First-principles data

Mn2HgSSe2 (No. 44) was studied in MACE-MPA-0 (machine-learned potential), where its K0 equals 40 GPa.

Within SevenNet-0 (machine-learned potential), potassium rubidium bismuth iodide (K2RbBiI6) (No. 225) is found to have a lowest optical phonon frequency at Γ (imaginary shown as negative) of -28.47 1/cm.

Within DFT-LDA, Mn2ZnAl (P4/mmm) (+2.25% shear strain between [110] and [001]) is found to have a density of states within about 0.2 eV of the Fermi energy of 0.745 states/eV per atom, a ⟨vF⟩ of 3.515 10⁵ m/s, a spin polarization near the Fermi level of -36.18 % and a largest atomic spin magnetic moment of 2.343 Bohr magnetons.

Experimentally, MgZn (phase not stated) has a formation enthalpy of -0.0912 eV/atom. Within PET-OMAD-S (machine-learned potential), MgZn (R-3m) is found to have a heat of formation of 0.01 eV atom⁻¹.